Relaxed structures from a DFT study of Zn on Ga's site at the threading screw (c-type) dislocation in GaN (P63mc)

They can include metastable forms and reference structures, such as a clean host or a free molecule. Learned potentials proposed many of the starting structures, and made any amorphous part.

The defect in the dipole's cell (Ga335N336Zn, net moment 1 μB), relaxed in r2SCAN:
672
Lattice="17.5781 -19.2567 2.5678 20.6375 19.2567 -2.5087 0 0 10.3674" pbc="T T T"
N 15.375 13.304 -1.393
N 16.965 10.536 -1.34
N 23.313 10.561 -1.301
N 24.893 13.329 -1.29
N 20.138 10.552 -1.243
N 18.541 13.316 -1.189
N 21.719 13.324 -1.16
N 23.287 16.094 -0.99
Ga 13.75 8.697 -0.919
Ga 26.525 8.726 -0.882
N 20.108 16.086 -0.948
Ga 15.345 11.454 -0.802
Ga 15.345 5.948 -0.66
Ga 24.929 5.982 -0.672
Ga 16.942 8.703 -0.685
Ga 23.332 8.726 -0.665
Ga 24.925 11.476 -0.73
Ga 20.137 8.717 -0.597
Ga 18.535 11.461 -0.619
Ga 21.731 11.47 -0.596
Ga 16.929 14.214 -0.574
Ga 18.543 5.963 -0.51
Ga 21.736 5.978 -0.511
Ga 20.124 14.215 -0.461
Ga 23.319 14.223 -0.509
N 4.248 3.24 -0.251
Ga 16.954 3.213 -0.328
Ga 20.145 3.225 -0.279
Ga 23.328 3.243 -0.344
Ga 18.507 16.962 -0.243
Ga 21.698 16.967 -0.225
Ga 12.197 0.462 0.019
Ga 15.385 0.467 -0.009
Ga 18.568 0.471 0.003
Ga 21.737 0.483 0.011
Ga 24.875 0.518 -0.014
N 32.855 3.241 -0.008
N 7.494 3.229 0.058
N 9.261 0.388 0.234
Ga 2.631 2.288 0.232
Ga 23.379 -2.265 0.378
Ga 5.826 2.286 0.353
Ga 34.448 2.273 0.385
N 28.239 -3.176 0.487
Ga 13.825 -2.283 0.481
N 9.052 5.949 0.501
N 31.226 5.965 0.487
Ga 26.553 -2.245 0.609
Zn 31.253 2.244 0.621
N 29.503 3.238 0.705
N 10.62 8.702 0.694
N 29.656 8.735 0.743
Ga 24.977 -5.021 0.782
N 8.946 -3.144 0.777
N 10.739 3.213 0.806
Ga 32.872 5.005 0.847
N 7.428 -5.924 0.921
Ga 12.242 -5.022 0.909
Ga 10.632 -2.243 0.938
Ga 9.05 2.384 0.871
Ga 7.393 5.03 0.872
N 28.055 5.982 0.944
N 12.222 5.943 0.97
N 13.793 8.696 1.037
Ga 10.649 -7.769 1.144
Ga 26.566 -7.788 1.079
N 31.357 -3.154 1.15
Ga 8.985 7.777 1.148
N 26.482 8.738 1.073
Ga 28.146 -5.009 1.184
N 15.39 11.441 1.151
N 24.897 11.499 1.225
N 5.81 -3.163 1.316
N 26.476 3.177 1.349
Ga 29.704 5.027 1.337
N 15.373 5.919 1.297
N 24.902 5.958 1.283
N 16.965 8.687 1.27
N 23.314 8.722 1.29
N 18.552 11.465 1.334
Ga 29.739 -7.793 1.444
Ga 9.061 -4.983 1.364
N 13.801 3.136 1.436
Ga 10.582 5.022 1.389
N 18.553 5.933 1.445
N 21.731 5.948 1.444
N 20.139 8.707 1.356
N 21.725 11.481 1.357
N 16.973 14.226 1.379
N 23.306 14.254 1.446
Ga 7.477 -7.77 1.501
N 34.505 -3.163 1.517
Ga 29.709 -2.201 1.53
Ga 12.164 7.784 1.535
N 20.135 14.238 1.493
N 16.973 3.165 1.629
N 23.328 3.185 1.613
Ga 28.112 7.812 1.555
Ga 13.757 10.533 1.645
Ga 31.322 -5.033 1.679
N 7.16 -0.371 1.664
N 28.2 0.38 1.714
N 20.153 3.179 1.678
Ga 26.521 10.57 1.719
N 18.541 16.997 1.71
N 21.708 17.003 1.729
Ga 5.874 -5.03 1.785
N 4.159 -0.39 1.806
Ga 28.135 2.33 1.829
Ga 26.531 5.061 1.819
Ga 15.348 7.781 1.838
Ga 15.369 13.254 1.838
Ga 7.393 -2.252 1.889
N 1.015 -0.408 1.854
N 32.844 -0.354 1.87
N 36.051 -0.406 1.922
N 15.414 0.395 1.947
N 24.959 0.42 1.949
Ga 13.752 5.026 1.866
Ga 24.932 7.813 1.852
Ga 16.951 10.526 1.89
Ga 23.333 10.561 1.928
Ga 24.926 13.321 1.937
N 12.25 0.29 1.975
N 18.589 0.418 1.959
N 21.771 0.426 1.969
Ga 18.546 7.79 1.996
Ga 21.739 7.806 2.002
Ga 20.14 10.547 1.987
Ga 18.541 13.288 2.039
Ga 32.889 -2.276 2.147
N 29.457 -0.268 2.093
Ga 12.23 2.219 2.052
Ga 16.951 5.041 2.096
Ga 23.339 5.062 2.085
Ga 21.731 13.304 2.068
Ga 4.244 -2.279 2.188
N 2.617 2.352 2.188
Ga 20.147 5.051 2.162
Ga 23.317 16.059 2.236
N 15.406 -16.031 2.309
N 18.612 -16.023 2.251
N 17.017 -2.336 2.277
N 20.209 -2.326 2.26
N 23.41 -2.322 2.338
Ga 8.803 0.343 2.308
Ga 15.381 2.288 2.316
Ga 24.936 2.322 2.281
N 5.803 2.38 2.303
Ga 20.122 16.045 2.279
N 13.837 -2.36 2.433
Ga 18.564 2.3 2.395
Ga 21.751 2.31 2.393
N 34.43 2.352 2.352
N 17.001 -13.288 2.503
N 20.212 -13.284 2.51
N 18.614 -5.07 2.484
N 21.812 -5.063 2.532
N 18.608 -10.548 2.606
N 17.012 -7.811 2.63
N 20.213 -7.806 2.616
N 15.419 -5.079 2.584
N 26.638 -2.333 2.591
Ga 2.594 0.462 2.589
Ga 5.713 0.474 2.584
Ga 31.336 0.612 2.645
N 13.793 -13.28 2.659
N 23.425 -13.29 2.69
N 15.404 -10.548 2.685
N 21.816 -10.546 2.683
N 25.01 -5.05 2.738
Ga 17.005 -0.453 2.698
Ga 20.181 -0.445 2.7
Ga 23.363 -0.432 2.724
Ga 26.553 -0.42 2.721
Ga 34.464 0.454 2.684
Ga 37.644 0.455 2.666
N 31.181 2.474 2.741
Ga 17.015 -16.974 2.803
N 13.812 -7.814 2.796
N 23.414 -7.801 2.754
Ga 13.845 -0.459 2.752
N 8.964 2.271 2.828
N 7.422 5.06 2.825
N 32.847 5.093 2.811
N 25.016 -10.552 2.915
N 12.198 -10.535 2.914
N 12.231 -5.089 2.861
N 10.678 -2.42 2.898
N 26.602 -7.8 3.035
Ga 18.615 -3.201 2.976
Ga 21.801 -3.191 3.011
Ga 4.199 3.212 2.975
Ga 15.413 -14.228 3.125
Ga 18.605 -14.222 3.059
Ga 21.792 -14.221 3.146
N 10.609 -7.768 3.101
N 28.2 -5.064 3.143
Ga 15.443 -3.21 3.066
Ga 10.716 -0.534 3.106
N 9.032 7.766 3.106
Ga 17.014 -11.472 3.237
Ga 20.201 -11.466 3.239
Ga 17.027 -5.96 3.203
Ga 20.208 -5.952 3.181
Ga 24.996 -3.167 3.184
Ga 32.856 3.216 3.233
Ga 15.43 -8.718 3.343
Ga 18.613 -8.713 3.256
Ga 21.796 -8.708 3.322
Ga 23.39 -5.944 3.309
N 9.009 -4.989 3.325
Ga 7.376 3.178 3.27
N 29.627 5.056 3.298
Ga 13.827 -11.468 3.39
Ga 23.383 -11.469 3.401
N 29.785 -7.801 3.401
Ga 13.852 -5.973 3.384
Ga 12.301 -3.239 3.364
N 10.628 4.97 3.351
Ga 24.974 -8.714 3.536
N 7.432 -7.752 3.459
N 29.919 -2.477 3.487
N 12.205 7.751 3.493
N 28.066 7.805 3.512
Ga 12.238 -8.704 3.573
Ga 26.555 -5.955 3.604
N 31.412 -5.088 3.628
N 13.792 10.526 3.601
Ga 10.65 -11.47 3.687
Ga 10.654 -5.932 3.728
N 5.842 -4.979 3.744
Ga 28.178 -3.24 3.703
Ga 8.979 5.923 3.725
Ga 31.29 5.955 3.709
N 26.486 10.568 3.675
N 7.426 -2.171 3.848
N 27.98 2.264 3.795
N 13.798 4.985 3.824
N 26.47 5.043 3.778
N 15.379 7.762 3.793
N 24.898 7.802 3.807
N 16.968 10.532 3.844
N 15.381 13.295 3.79
Ga 9.063 -8.693 3.905
Ga 28.15 -8.717 3.868
Ga 29.673 3.223 3.881
N 18.556 7.778 3.949
Ga 10.573 8.696 3.921
N 20.14 10.55 3.941
N 23.313 10.562 3.882
N 24.894 13.33 3.893
Ga 29.748 -5.973 4.033
Ga 9.077 -3.164 3.981
N 12.243 2.177 3.997
Ga 10.565 3.136 3.999
N 23.311 5.037 4.039
N 21.728 7.793 3.955
Ga 29.703 8.725 3.969
N 18.547 13.31 3.993
N 21.721 13.323 4.023
Ga 7.476 -5.928 4.148
N 32.979 -2.266 4.093
N 4.251 -2.232 4.144
Ga 29.762 -0.709 4.11
N 16.97 5.011 4.05
N 20.144 5.026 4.115
N 24.886 2.283 4.234
Ga 12.155 5.929 4.197
Ga 28.114 5.981 4.172
N 20.114 16.083 4.235
N 23.289 16.094 4.193
N 15.386 2.247 4.27
N 18.563 2.265 4.35
N 21.735 2.274 4.348
Ga 13.751 8.695 4.265
Ga 26.522 8.733 4.302
Ga 31.395 -3.313 4.397
Ga 15.348 11.448 4.383
Ga 5.892 -3.175 4.54
N 2.638 0.501 4.542
N 5.845 0.535 4.517
Ga 15.346 5.947 4.524
Ga 24.927 5.987 4.512
Ga 16.943 8.7 4.499
Ga 23.332 8.727 4.519
Ga 24.925 11.478 4.454
N 31.265 0.401 4.641
N 34.473 0.486 4.638
N 37.661 0.492 4.621
Ga 26.514 3.263 4.573
Ga 20.138 8.716 4.586
Ga 18.537 11.457 4.564
Ga 21.732 11.47 4.587
Ga 16.937 14.205 4.609
Ga 34.52 -3.229 4.74
N 13.778 -0.507 4.708
N 16.982 -0.49 4.653
N 20.168 -0.481 4.655
N 23.335 -0.478 4.679
N 26.459 -0.463 4.69
Ga 13.744 3.198 4.659
Ga 18.544 5.962 4.674
Ga 21.737 5.977 4.673
Ga 20.126 14.212 4.723
Ga 23.32 14.223 4.675
N 17.001 -16.916 4.761
Ga 23.331 3.243 4.841
N 18.604 -3.225 4.932
Ga 7.503 -0.403 4.902
Ga 28.003 0.605 4.896
N 4.247 3.24 4.933
Ga 16.956 3.212 4.856
Ga 20.148 3.224 4.906
Ga 18.515 16.957 4.941
N 18.603 -14.174 5.014
N 15.395 -3.23 5.022
N 21.811 -3.221 4.968
Ga 4.252 -0.448 5.039
Ga 21.701 16.966 4.958
N 15.404 -14.178 5.081
N 21.801 -14.166 5.1
N 20.215 -5.962 5.135
N 25.029 -3.209 5.147
Ga 1.048 -0.459 5.081
Ga 32.878 -0.508 5.075
Ga 36.071 -0.471 5.144
N 10.464 -0.404 5.087
N 17.006 -11.441 5.191
N 20.209 -11.437 5.192
N 18.611 -8.702 5.209
N 17.008 -5.965 5.157
Ga 12.198 0.462 5.203
Ga 15.387 0.467 5.175
Ga 18.573 0.47 5.187
Ga 21.748 0.483 5.195
Ga 24.9 0.517 5.162
N 7.494 3.229 5.242
N 32.82 3.227 5.205
N 13.805 -11.435 5.345
N 15.406 -8.701 5.297
N 21.817 -8.703 5.276
N 13.797 -5.96 5.341
N 23.424 -5.961 5.266
N 12.167 -3.203 5.328
N 23.411 -11.449 5.355
N 9.261 0.388 5.418
Ga 2.629 2.288 5.415
Ga 15.407 -16.057 5.532
Ga 18.597 -16.05 5.479
N 12.199 -8.697 5.529
N 25.017 -8.718 5.493
Ga 17.009 -2.283 5.506
Ga 20.198 -2.278 5.487
Ga 5.825 2.286 5.537
N 10.607 -11.454 5.645
N 26.622 -5.958 5.563
Ga 23.387 -2.264 5.564
Ga 34.459 2.266 5.573
Ga 17.009 -13.302 5.732
Ga 20.192 -13.296 5.739
N 10.59 -5.931 5.687
Ga 18.612 -5.034 5.713
N 28.257 -3.174 5.663
Ga 13.826 -2.282 5.665
N 9.052 5.948 5.684
N 31.229 5.97 5.669
Ga 18.607 -10.544 5.836
N 28.198 -8.729 5.825
Ga 20.205 -7.787 5.846
Ga 15.427 -5.037 5.814
Ga 21.799 -5.029 5.761
Ga 26.576 -2.243 5.803
N 29.581 3.219 5.842
Ga 13.831 -13.296 5.88
Ga 23.376 -13.303 5.916
Ga 15.424 -10.544 5.915
Ga 21.793 -10.543 5.912
N 9.019 -8.694 5.862
Ga 17.019 -7.79 5.86
Ga 31.266 2.298 5.874
N 10.62 8.701 5.878
N 29.656 8.733 5.926
Ga 13.833 -7.789 6.026
Ga 23.391 -7.786 5.983
N 29.793 -5.958 5.989
Ga 24.982 -5.017 5.965
N 8.946 -3.143 5.96
N 10.739 3.212 5.99
Ga 32.877 5.031 6.044
Ga 24.978 -10.556 6.143
Ga 12.239 -10.541 6.141
N 7.428 -5.922 6.105
Ga 12.243 -5.021 6.092
Ga 10.633 -2.243 6.121
Ga 9.05 2.385 6.055
Ga 7.392 5.03 6.055
N 28.068 5.966 6.129
N 12.222 5.942 6.154
N 13.793 8.694 6.221
Ga 10.65 -7.767 6.328
Ga 26.567 -7.787 6.262
N 31.388 -3.179 6.326
Ga 8.985 7.776 6.332
N 26.487 8.732 6.258
N 15.392 11.436 6.336
Ga 28.152 -5.008 6.37
N 24.899 11.497 6.409
Ga 9.062 -4.982 6.548
N 5.811 -3.162 6.5
N 26.518 3.163 6.531
Ga 29.716 5.025 6.519
N 15.374 5.918 6.481
N 24.911 5.95 6.467
N 16.966 8.685 6.454
N 20.141 8.704 6.54
N 23.317 8.719 6.474
N 18.555 11.461 6.518
N 21.726 11.479 6.541
Ga 29.74 -7.795 6.628
N 13.802 3.136 6.62
Ga 10.582 5.022 6.573
N 18.555 5.931 6.629
N 21.735 5.945 6.628
N 16.978 14.217 6.563
N 23.307 14.253 6.629
Ga 7.477 -7.768 6.685
N 34.522 -3.177 6.696
Ga 29.746 -2.235 6.726
Ga 12.164 7.784 6.719
Ga 28.117 7.804 6.739
N 20.137 14.236 6.677
N 7.161 -0.37 6.847
N 16.975 3.164 6.813
N 23.343 3.179 6.798
Ga 13.757 10.532 6.828
Ga 31.331 -5.045 6.869
N 28.305 0.352 6.85
N 20.159 3.177 6.862
Ga 26.523 10.567 6.903
N 18.545 16.992 6.895
N 21.71 17.002 6.913
Ga 5.874 -5.029 6.969
N 1.019 -0.409 7.037
N 4.161 -0.39 6.989
N 32.886 -0.39 7.034
Ga 28.17 2.308 7.044
Ga 26.54 5.052 7.009
Ga 15.348 7.78 7.022
Ga 24.935 7.808 7.036
Ga 15.371 13.252 7.022
Ga 7.394 -2.252 7.073
N 36.064 -0.413 7.102
N 15.416 0.395 7.131
N 18.593 0.418 7.143
N 24.991 0.407 7.124
Ga 13.752 5.026 7.05
Ga 16.952 10.524 7.074
Ga 23.335 10.559 7.112
Ga 24.927 13.319 7.121
N 29.561 -0.302 7.21
N 12.252 0.29 7.158
N 21.782 0.424 7.152
Ga 12.23 2.219 7.236
Ga 18.547 7.789 7.18
Ga 21.742 7.803 7.186
Ga 20.142 10.545 7.171
Ga 18.544 13.284 7.223
Ga 32.912 -2.301 7.334
Ga 16.952 5.04 7.28
Ga 20.149 5.05 7.346
Ga 23.344 5.058 7.269
Ga 21.733 13.302 7.252
N 18.608 -16.023 7.434
Ga 4.246 -2.279 7.371
N 20.211 -2.326 7.443
N 2.618 2.352 7.371
Ga 23.319 16.058 7.42
N 15.396 -16.028 7.49
N 17.018 -2.336 7.461
N 23.415 -2.324 7.522
Ga 8.804 0.344 7.492
Ga 15.383 2.287 7.499
Ga 24.954 2.312 7.463
N 34.449 2.339 7.528
N 5.804 2.38 7.486
Ga 20.125 16.043 7.463
N 13.837 -2.36 7.617
Ga 18.567 2.3 7.579
Ga 21.758 2.309 7.578
N 17.001 -13.288 7.687
N 20.211 -13.285 7.694
N 18.615 -5.07 7.667
N 21.813 -5.063 7.715
N 13.793 -13.284 7.839
N 18.608 -10.548 7.789
N 17.012 -7.811 7.814
N 20.213 -7.807 7.799
N 15.419 -5.079 7.768
N 26.649 -2.345 7.777
Ga 2.597 0.462 7.773
Ga 5.714 0.474 7.768
Ga 37.651 0.453 7.85
N 31.248 2.403 7.842
N 23.424 -13.291 7.874
N 15.404 -10.549 7.869
N 21.815 -10.546 7.866
N 23.414 -7.802 7.937
N 25.01 -5.053 7.92
Ga 13.846 -0.459 7.935
Ga 17.007 -0.453 7.882
Ga 20.186 -0.445 7.883
Ga 23.375 -0.434 7.908
Ga 26.576 -0.436 7.935
Ga 34.48 0.441 7.871
Ga 31.384 0.521 7.87
Ga 17.012 -16.972 7.986
N 13.812 -7.814 7.98
N 12.232 -5.089 8.045
N 8.964 2.271 8.011
N 7.422 5.06 8.009
N 32.847 5.087 7.991
N 25.015 -10.554 8.098
N 12.199 -10.535 8.098
N 10.678 -2.42 8.081
Ga 18.605 -14.221 8.244
N 26.6 -7.805 8.218
Ga 15.444 -3.209 8.25
Ga 18.616 -3.201 8.16
Ga 21.802 -3.191 8.196
Ga 4.2 3.212 8.159
Ga 15.415 -14.227 8.312
Ga 21.791 -14.221 8.33
N 10.609 -7.769 8.285
N 28.195 -5.076 8.328
Ga 10.716 -0.534 8.29
N 9.031 7.766 8.29
Ga 17.015 -11.472 8.421
Ga 20.2 -11.467 8.423
Ga 18.613 -8.713 8.44
Ga 17.027 -5.96 8.387
Ga 20.208 -5.952 8.364
Ga 24.998 -3.171 8.369
Ga 32.886 3.205 8.43
Ga 15.43 -8.719 8.526
Ga 21.796 -8.708 8.505
Ga 23.389 -5.945 8.492
N 9.009 -4.99 8.508
Ga 12.301 -3.239 8.548
Ga 7.376 3.178 8.454
N 10.627 4.971 8.535
N 29.638 5.01 8.481
Ga 13.828 -11.467 8.574
Ga 23.383 -11.47 8.585
N 7.433 -7.753 8.642
N 29.785 -7.804 8.585
Ga 13.853 -5.973 8.568
Ga 24.973 -8.716 8.72
N 29.915 -2.52 8.65
N 12.205 7.751 8.677
N 28.07 7.79 8.695
Ga 12.238 -8.704 8.757
Ga 26.552 -5.961 8.788
N 31.415 -5.096 8.817
N 13.791 10.528 8.785
Ga 10.651 -11.466 8.873
Ga 10.654 -5.933 8.912
N 5.843 -4.979 8.927
Ga 28.183 -3.252 8.893
Ga 8.979 5.923 8.909
Ga 31.291 5.941 8.898
N 26.488 10.563 8.859
N 7.427 -2.171 9.032
N 27.974 2.221 8.989
N 13.797 4.985 9.008
N 26.47 5.03 8.963
N 15.378 7.763 8.977
N 24.899 7.798 8.99
Ga 9.063 -8.694 9.089
Ga 28.149 -8.719 9.051
Ga 29.653 3.193 9.144
N 18.555 7.779 9.133
N 21.727 7.794 9.139
Ga 10.572 8.696 9.105
Ga 29.748 -5.976 9.215
Ga 9.077 -3.164 9.165
N 12.242 2.177 9.181
Ga 10.565 3.136 9.182
N 16.969 5.012 9.234
N 23.31 5.037 9.222
Ga 29.703 8.719 9.154
Ga 7.477 -5.929 9.332
N 32.989 -2.29 9.279
N 4.252 -2.232 9.327
Ga 29.728 -0.738 9.289
N 20.143 5.027 9.299
N 24.878 2.278 9.413
Ga 12.154 5.93 9.381
Ga 28.116 5.964 9.36
N 15.385 2.247 9.453
N 18.561 2.265 9.533
N 21.731 2.275 9.531
Ga 31.389 -3.31 9.577
Ga 5.893 -3.175 9.724
N 2.64 0.501 9.726
N 5.846 0.535 9.701
N 16.979 -0.49 9.836
N 20.159 -0.482 9.837
N 31.282 0.308 9.782
N 34.483 0.478 9.826
N 37.666 0.49 9.805
Ga 13.744 3.199 9.842
Ga 26.517 3.242 9.758
N 17.006 -16.917 9.942
Ga 34.525 -3.237 9.926
N 13.777 -0.507 9.892
N 23.314 -0.48 9.86
N 26.395 -0.483 9.892
N 18.601 -3.226 10.115
Ga 7.503 -0.404 10.086
Ga 28.017 0.488 10.1
N 18.603 -14.174 10.198
N 15.394 -3.231 10.206
N 21.805 -3.223 10.152
Ga 4.253 -0.449 10.223
N 15.403 -14.18 10.267
N 21.801 -14.166 10.284
N 17.006 -5.966 10.341
N 20.213 -5.964 10.319
N 25.013 -3.221 10.329
Ga 1.05 -0.46 10.265
Ga 32.882 -0.511 10.254
Ga 36.075 -0.472 10.329
N 10.463 -0.405 10.271
N 17.006 -11.442 10.375
N 20.208 -11.438 10.376
N 18.61 -8.703 10.393
N 23.419 -5.965 10.449
N 13.804 -11.439 10.528
N 23.411 -11.45 10.539
N 15.405 -8.703 10.48
N 21.815 -8.704 10.459
N 13.796 -5.961 10.524
N 12.167 -3.204 10.511
Ga 15.416 -16.061 10.721
Ga 18.6 -16.05 10.663
N 12.198 -8.7 10.713
N 25.016 -8.719 10.677
N 26.617 -5.961 10.748
Ga 17.007 -2.284 10.69
Ga 20.194 -2.278 10.671
N 10.605 -11.465 10.83
Ga 17.009 -13.303 10.916
Ga 20.192 -13.296 10.923
N 10.59 -5.933 10.871
Ga 18.611 -5.035 10.897
Ga 21.797 -5.03 10.944
Ga 18.606 -10.545 11.02
N 9.019 -8.699 11.046
N 28.198 -8.729 11.009
Ga 17.018 -7.791 11.044
Ga 20.204 -7.788 11.029
Ga 15.426 -5.038 10.998
Ga 13.83 -13.299 11.072
Ga 23.376 -13.303 11.1
Ga 15.423 -10.546 11.099
Ga 21.792 -10.544 11.096
Ga 13.832 -7.791 11.21
Ga 23.389 -7.788 11.166
N 29.789 -5.955 11.172
Ga 24.978 -10.556 11.326
Ga 12.237 -10.546 11.325
